Simulation summary

Formula & Symmetry & System & Method & Remark & Result \\
\hline
Cd$_2$S$_2$SnTe & I4/mmm, No. 139 & in the unit cell of Pb$_2$SnS$_2$Te & LDA & - & calculated band gap 0.0 eV \\
AuCuLa$_2$Pt$_2$Zn$_4$ & P$\bar{4}$m2, No. 115 & under uniaxial strain of +1.5% in the [110] direction & PBEsol & - & density of states N(E) averaged over approximately E$_F$ ± 0.2 eV 0.548 states/eV per atom; strain-induced change in total energy 0.469 meV atom⁻¹; uniaxial stress (tension positive) 0.347 GPa \\
C2F6Hg2O6S2 & P-1 & at 3 GPa & rVV10 & doubtful & m$_e$* 5.52 m0 \\
Zr6IrCo & I4/mmm & - & r2SCAN & - & net magnetization 0.2 μB per atom \\
CuMnZn$_6$ & P4/mmm, No. 123 & under biaxial strain of +1% in the (001) plane & r2SCAN & - & net magnetization 0.4 μB per atom \\
Ni$_4$PtRh$_5$ & P3m1, No. 156 & - & PBEsol+DMFT & - & highest long-lived on-site d-electron moment in the paramagnetic (PM) phase 0.330 μ_B; largest instantaneous d-electron local moment 1.317 μ_B; m*/m$_{band}$ 1.653 \\
ordered ZnW$_{0.5}$Mo$_{0.5}$N$_2$ & P$\bar{6}$m2, No. 187 & - & RPA@r2SCAN & - & formation energy from the elements -0.4 eV atom⁻¹ \\
La$_3$Mg$_2$Sn & Cmmm, No. 65 & +2.4% uniaxial deformation along [010], cell otherwise fixed & PBEsol & - & density of states N(E) averaged over approximately E$_F$ ± 0.2 eV 0.991 states/eV per atom; strain-induced change in total energy 3.860 meV atom⁻¹; uniaxial stress (tension positive) 1.720 GPa \\
MgSe$_2$Te$_4$Zn$_5$ & P3m1, No. 156 & under biaxial strain of -1.2% in the (0001) plane & r2SCAN & - & m$_e$* 0.15 m0 \\
NaAgO2 & Cmcm & - & SevenNet-l3i5 (machine-learned potential) & - & volume 16 Å³ per atom \\
CoTaTi & Fmmm, No. 69 & +4.5% biaxial strain in (010), no Poisson relaxation & rMS-RPBEl & - & density of states N(E) averaged over approximately E$_F$ ± 0.2 eV 1.226 states/eV per atom \\
Mo$_2$Se$_5$Te$_3$VW & Pm, No. 6 & at a pressure of 6 GPa & rev-vdW-DF2 & doubtful: the average over energy may be far from the value at the Fermi level itself, and can even change the other way & density of states N(E) averaged over approximately E$_F$ ± 0.4 eV 0.367 states/eV per atom \\
Fe$_2$O$_9$SnSr$_3$ & P$\bar{3}$m1, No. 164 & - & r2SCAN & - & calculated band gap 0.0 eV \\
PSnTe$_2$Y$_4$ & Imma, No. 74 & C2/m-type order, 46% pairs of dissimilar atoms & HSEsol & doubtful: it includes the strain energy of another functional's geometry & ΔE relative to the P2/m ordered structure (46% unlike pairs) 0.382 meV atom⁻¹ \\
half-Heusler GePtTi & F$\bar{4}$3m, No. 216 & shear strain of +3.6% between the [001] and [110] directions & optB88-vdW & doubtful & m$_e$* 0.57 m0 \\
AsGa$_2$Te & P6$_3$/mmc, No. 194 & - & HSE06 & - & formation energy from the elements -0.1 eV atom⁻¹ \\
Ge$_3$Mn$_2$PtSc$_3$ & Amm2, No. 38 & moments aligned ferromagnetically & vdW-DF2 & - & formation energy from the elements -0.6 eV atom⁻¹ \\
MnPt$_6$Zn & P4/mmm, No. 123 & - & SCAN & - & density of states N(E) averaged over approximately E$_F$ ± 0.2 eV 0.649 states/eV per atom; spin polarization ratio near the Fermi energy 16.97 %; largest atomic spin magnetic moment 4.026 μ_B \\
ordered Ga$_{0.5}$Al$_{0.5}$Se$_{0.875}$S$_{0.125}$ & P3m1, No. 156 & under biaxial strain of +1.5% in the (0001) plane & r2SCAN+D3(BJ) & - & strain-induced change in total energy 4.175 meV atom⁻¹; avg. in-plane stress (+ = tension) 1.789 GPa \\
CGe$_5$Si$_4$ & Imm2, No. 44 & under biaxial strain of +1.5% in the (001) plane & PBEsol & - & volume 19 Å³ per atom \\
Ge$_3$Ti$_4$V & I4/mcm, No. 140 & - & r2SCAN & - & density of states N(E) averaged over approximately E$_F$ ± 0.4 eV 0.778 states/eV per atom \\
MnMoNbV & P4$_2$/mmc, No. 131 & - & SevenNet-l3i5 (machine-learned potential) & - & C$_{44}$ 40.85 GPa; isotropic Poisson ratio (VRH) 0.406; longitudinal wave velocity of the polycrystalline aggregate 5.449 km/s; speed of sound (shear waves, polycrystal) 2.164 km/s; θ$_D$^el 298.1 K \\
Al$_3$Ga$_2$N$_3$P$_2$ & R3m, No. 160 & - & PBEsol & - & density of states N(E) averaged over approximately E$_F$ ± 0.2 eV 0.115 states/eV per atom \\
C20H16Br4FeS8Se8 & P-1 & -1.6% biaxial strain in the (010) plane & HSE06+D3(BJ) & - & net magnetization 0.1 μB per atom \\